Simulation summary

* Co2Pt3Si10 [I4/mmm]: DFT-PBEsol ΔH_f -0.5 eV per atom
* PZT 50/50 (Pb2ZrTiO6) [P4mm]: DFT-PBEsol (remark: doubtful: it includes the strain energy of another functional's geometry) ΔH_f -2.4 eV per atom
* Ag2CrF7Fe [Imma]: PBE+U ΔH_f -2.3 eV per atom
* Ge2HfO8Sn [I-4m2]: DFT-r2SCAN (remark: doubtful: it includes the strain energy of another functional's geometry) ΔH_f -2.3 eV per atom
* C2ClSc3 [P-3m1]: DFT-PBEsol ΔH_f -1.1 eV per atom
* In2SSe [Pm], Pm ordered phase, 50% dissimilar pairs: r2SCAN+rVV10 (remark: doubtful: it includes the strain energy of another functional's geometry) ΔH_f -0.7 eV per atom
* S3Sb4Te3 [C2/m]: PET-OMAD-S (machine-learned potential) (remark: doubtful: it includes the strain energy of another functional's geometry) ΔH_f -0.1 eV per atom
* Au2Ag2In [P3m1]: DFT-PBE (remark: doubtful: it includes the strain energy of another functional's geometry) ΔH_f 0.0 eV per atom
* N2NbZr [P-6m2]: LAK ΔH_f -1.4 eV per atom
* rock-salt rubidium hydride [Fm-3m]: DFT-r2SCAN ΔH_f -0.3 eV per atom; vs expt.: formation enthalpy -52.3 kJ/mol (single crystal, 298 K)
* CGeSiSn [Pmm2]: DFT-PBEsol (remark: doubtful: it includes the strain energy of another functional's geometry) ΔH_f 0.4 eV per atom
* Mn8Ni4Y [I4/mmm]: DFT-PBE ΔH_f 0.0 eV per atom
* Ac2ZnGe [Fm-3m]: PET-OMat-S (machine-learned potential) ΔH_f -0.4 eV per atom
* orthorhombic zinc tin nitride [Pna21]: SevenNet-0 (machine-learned potential) ΔH_f 0.0 eV per atom
* InAlNSb [Cm]: DFT-r2SCAN (remark: doubtful: it includes the strain energy of another functional's geometry) ΔH_f -0.2 eV per atom
* TaTe4W [P-6m2]: DFT-PBE (remark: doubtful: it includes the strain energy of another functional's geometry) ΔH_f -0.2 eV per atom